DFT results

1. hexagonal BaCu2Ni3 (P6/mmm): r²SCAN (remark: metallic, and in good metals electrons carry most of the heat) electron thermal conductivity ke at 300 K (WF law) 31 W/(m·K), bulk modulus divided by modulus of rigidity 2.41, longitudinal wave velocity 4.51 km s⁻¹, transverse speed of sound 2.33 km s⁻¹, average elastic wave velocity vm 2.61 km s⁻¹, Debye temperature 313 K, minimum lattice contribution to the thermal conductivity 0.83 W/(m·K)
2. monoclinic BaP6Pt4 (C2/c): r²SCAN theoretical smallest same-k valence-to-conduction gap with SOC 0.91 eV
3. tetragonal Al2HgPo4 (I-4): r2SCAN+rVV10 electron density-of-states effective mass 0.074 m_0, CB effective density of states at 300 K 5e+17 cm⁻³, energy difference between the first and second conduction bands 1.32 eV, hole eff. mass 0.45 m_0, DOS effective mass m*_DOS (holes) 0.98 m_0, valence band effective density of states Nv at 300 K 2.4e+19 cm⁻³
4. monoclinic NiSc2 (C2/m): r²SCAN nearest-neighbour Sc–Ni distance 2.59 Å
5. orthorhombic AgGaIn (Pmmm): r²SCAN hyperbolic window width 0.00 eV, mean imaginary part of the interband dielectric function from 800 to 2500 nm 50
6. orthorhombic MgPd8Sb2 (Immm): r²SCAN (remark: metallic, and in good metals electrons carry most of the heat) bulk modulus divided by modulus of rigidity 3.12, longitudinal wave velocity 4.48 km s⁻¹, transverse speed of sound 2.12 km s⁻¹, average elastic wave velocity vm 2.39 km s⁻¹, Debye temperature 279 K, minimum lattice contribution to the thermal conductivity 0.75 W/(m·K)
7. rhombohedral ordered LaIn0.25Ga0.75 (R-3m): r²SCAN Bader partial charge averaged over La sites 1.20 e, Bader partial charge averaged over In sites -1.05 e, Bader partial charge averaged over Ga sites -1.25 e
8. tetragonal Ge2PdPtSr (I-4m2): r²SCAN intensity reflection coefficient at 450 nm 35 %, intensity reflection coefficient at 550 nm 47 %, intensity reflection coefficient at 633 nm 48 %, intensity reflection coefficient at 650 nm 48 %
9. tetragonal Au6CrPd (P4/mmm): r²SCAN orbital-resolved DOS at EF for Cr 3d (eV⁻¹ per Cr atom) 0.34, orbital-resolved DOS at EF for Pd 4d (eV⁻¹ per Pd atom) 0.20, orbital-resolved DOS at EF for Au 5d (eV⁻¹ per Au atom) 0.11
10. hexagonal Al3PdSn2Y3 (P-62m): r²SCAN intensity reflection coefficient at 450 nm 52 %, intensity reflection coefficient at 550 nm 48 %, intensity reflection coefficient at 633 nm 50 %, intensity reflection coefficient at 650 nm 51 %
11. tetragonal Cs2S2 (P41212): r2SCAN+rVV10 minimum S–S interatomic distance 2.11 Å, nearest-neighbour Cs–S distance 3.45 Å
12. monoclinic ordered Sr0.75Ca0.25 (C2/m): r²SCAN ΔHf 0.01 eV per atom